DFT results

At the PBEsol level, cubic Fe3Al (triiron aluminide) [Fm-3m, no. 225] (-2.4% uniaxial strain along [111]) shows a total magnetic moment per atom of 1.42 μB/atom. Experimentally, unstrained Fe3Al (Fm-3m) has a saturation moment per atom of 1.3 μB.
At the PBEsol level, monoclinic Fe2 In3 Y4 [P2/m, no. 10] shows a total magnetic moment per atom of 0.28 μB/atom.
According to MS-B86bl, FeCoPd6 [P4/mmm] (-1.5% biaxial strain in the (001) plane) has a total magnetic moment per atom of 0.90 μB/atom.
According to r2SCAN, Mn4Pt5Ni [P4/mmm] (at 1.5 GPa) has a total magnetic moment per atom of 1.92 μB/atom.